rhombohedral SiGe (R3̄m)
functional: DFT-PBEsol
V/N: 21.3 Å3/atom

RbK5P2 (P3m1), +1.5% biaxial strain in the (0001) plane
functional: Hartree-Fock
frequency of the lowest Γ-point optical mode (negative values denote imaginary frequencies): 46.91 cm-1

trigonal Ca₃Zn₅S₅Se₃ (P3m1)
functional: DFT (r2SCAN)
remark: without LO-TO splitting
highest optical phonon frequency at Γ: 381 cm-1

MgCN2 (P63/mmc), at 1.5 GPa
functional: HSE06+BSE
EB of the lowest-lying direct exciton: 1.195 eV
refractive index at λ = 589 nm from the Bethe–Salpeter equation: 1.896